Calculated properties

PbSnCs2Br6 [P4/m, No. 83] | mBEEF (remark: doubtful: it includes the strain energy of another functional's geometry) | CsPbBr3–CsSnBr3 mixing energy (P4/mbm endmembers as reference): 1.374 meV per atom